Computed values

r²SCAN run on KLiNpF6 [P-31c] finished: on-site magnetic moment m_Np = 2.57 μB
r2SCAN+U+rVV10 run on Cl6MnRbRh [P312] finished: on-site magnetic moment m_Mn = 4.49 μB